{"compound": "adsorbate-free Cu(110) surface", "system": "ordered monolayer of the carboxylic acid C5H10O2 (R-COOH → RCOO* + ½ H2, R = butyl), 3.72 molecules/nm², 1 per cell", "method": "r2SCAN+rVV10 on rev-vdW-DF2 geometries", "remark": "not checked against measurements", "work function of the bare surface [eV]": 4.55}
{"compound": "bare (100)-oriented ZrN surface", "system": "ordered monolayer of the carboxylic acid C11H5F17O2 (R-COOH → RCOO* + ½ H2, R = 1H,1H,2H,2H-perfluorodecyl), 2.73 molecules/nm², 2 per cell", "method": "optB88-vdW on rev-vdW-DF2 geometries", "remark": "not checked against measurements; noisy by about 0.05 eV", "work function of the bare surface [eV]": 2.71}
{"compound": "bare (100)-oriented TiN surface", "system": "ordered monolayer of the alcohol C18H38O (R-OH → RO* + ½ H2, R = octadecyl), 4.48 molecules/nm², 2 per cell", "method": "optB88-vdW on rev-vdW-DF2 geometries", "remark": "not checked against measurements; noisy by about 0.05 eV", "work function of the bare surface [eV]": 3.19}
{"compound": "adsorbate-free Ir(111) surface", "system": "ordered monolayer of the sulfonic acid C8H18O3S (R-SO3H → RSO3* + ½ H2, R = octyl), 3.93 molecules/nm², 1 per cell", "method": "rev-vdW-DF2", "remark": "not checked against measurements", "work function of the bare surface [eV]": 5.78}
{"compound": "Ta-terminated (0001) face of θ-TaN", "system": "ordered monolayer of the amine C6H7N (R-NH2 → RNH2*, R = phenyl), 3.84 molecules/nm², 2 per cell", "method": "BEEF-vdW on rev-vdW-DF2 geometries", "remark": "not checked against measurements", "work function of the bare surface [eV]": 5.25}
{"compound": "bare Al(111)", "system": "ordered monolayer of the amine C4H11N (R-NH2 → RNH2*, R = butyl), 4.84 molecules per nm², 1 per cell", "method": "optB88-vdW on rev-vdW-DF2 geometries", "remark": "not checked against measurements; noisy by about 0.05 eV", "work function of the bare surface [eV]": 4.26}
{"compound": "uncoated beta-Mo2N(001)", "system": "ordered monolayer of the thiol C12H26S (R-SH → RS* + ½ H2, R = dodecyl), 5.54 molecules/nm², 1 per cell", "method": "r2SCAN+rVV10 on rev-vdW-DF2 geometries", "remark": "not checked against measurements; r2SCAN+rVV10's magnetism here may be an artefact", "work function of the bare surface [eV]": 3.81}